{"formula": "KFeMo2O8", "sg": "P-3m1", "case": "(10-10) facet, 14.8 Å thick film", "xc": "HSE06", "remark": "doubtful: two programs disagree under PBEsol", "maximum spin magnetic moment on a single atom [μB]": 4.215}
{"formula": "Ni5SnAs2", "case": "(001)-oriented film, ca. 11 Å thick, in the ordered crystal's own setting", "xc": "HSE06", "D(E) averaged from about 0.2 eV below to about 0.2 eV above EF [states/eV per atom]": 0.284}
{"formula": "Sb2Se2Te", "sg": "R-3m", "case": "hafnium on the antimony site (Hf_Sb), sublattice concentration 1/14", "xc": "HSE06+D3(BJ)", "calculated maximum bandgap in the neighbourhood of the Fermi energy [eV]": 0.946, "calculated E_gap (HOMO-LUMO) [eV]": 0.000}
{"formula": "Ta5Pt", "sg": "C2/m", "xc": "MACE-MPA-0 (machine-learned potential)", "GH [GPa]": 62.03, "VRH-averaged elastic modulus E [GPa]": 171.1, "Poisson's ratio from the Hill-averaged bulk and shear moduli": 0.380, "longitudinal sound velocity vl (polycrystalline) [km/s]": 4.318, "isotropic aggregate VS [km/s]": 1.902, "Debye temperature from elastic constants [K]": 245.1}
{"formula": "SnGe2C", "sg": "P-6m2", "case": "neutral germanium-on-tin antisite defect (Ge_Sn), 32-atom cell, μi = μi(pure element)", "xc": "MACE-MPA-0 (machine-learned potential)", "formation energy [eV]": 0.3}
{"formula": "In5PAsSb3", "sg": "Imm2", "case": "(010) facet, 8.9 Å thick film", "xc": "LDA", "remark": "doubtful: it includes the strain energy of another functional's geometry", "E_surf [J/m^2]": 0.5}
{"formula": "full-Heusler MnFe2Si", "case": "magnesium on the silicon site (Mg_Si), sublattice concentration 1/8", "xc": "r²SCAN+rVV10", "remark": "doubtful: the run may have ended in a false, metastable or unconverged electronic or spin state", "D(E) averaged from about 0.4 eV below to about 0.4 eV above EF [states/eV per atom]": 1.010, "spin polarization around the Fermi energy [%]": -11.03, "total spin magnetic moment of the cell [μB]": 43.5, "maximum spin magnetic moment on a single atom [μB]": 2.376}
{"formula": "Ti5Ga2C3", "sg": "R-3m", "case": "neutral Ti vacancy (site 1 of 3), 40-atom cell, from the pure elements", "xc": "r²SCAN", "formation energy [eV]": 7.6}
{"formula": "CaMg2Zn9", "sg": "C2/m", "case": "(100) surface, 8.5 Å film", "xc": "r²SCAN", "electron work function [eV]": 4.2}
{"formula": "Hf4InC2As", "sg": "P-6m2", "xc": "GGA-PBEsol", "D(E) averaged from about 0.4 eV below to about 0.4 eV above EF [states/eV per atom]": 0.392}
{"formula": "CoSi31", "sg": "P1", "case": "intermediate pair configuration", "xc": "r²SCAN", "remark": "doubtful: a label or description may not fit the structure that was computed", "shortest Co–Co distance [angstrom]": 3.822}
{"formula": "InBr2 (indium dibromide)", "sg": "Pnna", "xc": "HSE06", "calculated lowest direct bandgap [eV]": 3.497}
{"formula": "CoNiCu6", "sg": "R3m", "xc": "EAM (force field)", "average volume per atom [Å³/atom]": 12}
{"formula": "Ga4BAs3Sb2", "sg": "R3m", "case": "(11-20) facet, 8.0 Å thick film", "xc": "GGA-PBEsol", "E_surf [J/m^2]": 0.6}
{"formula": "CuAgHgSiS4", "sg": "Pc", "xc": "HSE06", "mean bond length at the Cu site for 4-fold coordination [angstrom]": 2.338, "mean bond length at the Ag site for 4-fold coordination [angstrom]": 2.554}
{"formula": "Ti3AuAl2", "sg": "P4/mmm", "case": "neutral aluminum-on-gold antisite defect (Al_Au), 24-atom host supercell", "xc": "GGA-PBEsol", "D(E) averaged from about 0.4 eV below to about 0.4 eV above EF [states/eV per atom]": 0.936}
{"formula": "CrRh2", "sg": "P-62m", "xc": "HSE06", "calculated energy band gap [eV]": 0.0}
{"formula": "Ca2Rh6B", "sg": "Fm-3m", "case": "(111) facet, 9.3 Å thick film", "xc": "HSE06", "D(E) averaged from about 0.2 eV below to about 0.2 eV above EF [states/eV per atom]": 0.474}
{"formula": "Ta2RuNiSn2", "sg": "I-42d", "case": "(110) surface, 8.6 Å film", "xc": "TASK", "E_vac − E_VBM [eV]": 4.0}
{"formula": "KBa2TlI6", "sg": "R3", "case": "neutral barium vacancy defect (Vac_Ba) (site 2 of 2), 30-atom cell, μi = μi(pure element)", "xc": "r²SCAN+D3(BJ)", "remark": "doubtful: it includes the strain energy of another functional's geometry", "formation energy [eV]": 7.1}
{"formula": "TiAg4", "sg": "C2/m", "xc": "GGA-PBEsol", "D(E) averaged from about 0.4 eV below to about 0.4 eV above EF [states/eV per atom]": 0.766}
{"formula": "Sn5Ge4Si3", "sg": "Cm", "case": "bismuth on the tin site (Bi_Sn) (next to 1 Ge and 3 Sn), sublattice concentration 1/15", "xc": "SG4", "D(E) averaged from about 0.4 eV below to about 0.4 eV above EF [states/eV per atom]": 0.234}
{"formula": "C2SiGe5", "sg": "Pm", "xc": "r²SCAN", "average volume per atom [Å³/atom]": 17}
{"formula": "Y3TaO7", "sg": "P-1", "case": "nitrogen on the oxygen site (N_O) (site 1 of 7), sublattice concentration 1/28", "xc": "GGA-PBEsol", "substitution energy [eV]": 5.2}